[r2SCAN ΔSCF on r2SCAN+rVV10 geometries] ruthenium (0001) bearing a complete H adlayer in the fcc positions, surface Ru atom (bonded to 3 H and 9 Ru, and to N of the adsorbate; 0.2 Å above the adsorbate-free surface's top heavy atom) beside intact adsorbed (3-aminopropyl)triethoxysilane, 0.63 nm⁻² coverage (remark: its lab check passed, but had no case like this; at best metastable, as a reacted form is lower): Ru 3d5/2 core-level binding energy (CLBE, Fermi-level reference, aligned to one measured peak) = 279.99 eV, Ru 3d5/2 chemical shift referenced to the substrate's own Ru 3d5/2 line = 0.00 eV, initial-state part of BE(Ru 3d5/2) − BE(substrate Ru 3d5/2) = 0.06 eV, final-state component of the Ru 3d5/2 CLS (referenced to the substrate line) = -0.06 eV